Computed values

Within rev-vdW-DF2, CH2C(C)CH on Ru(0001) with 3.9 preadsorbed O atoms per nm² (surface cell area 1.02 nm²) is found to have a nearest-neighbour C_ads–Ru_surf distance of 1.95 Å, a longest C–C bond in the adsorbed species of 1.49 Å and a r_max(C–H), adsorbate-internal bonds of 1.10 Å.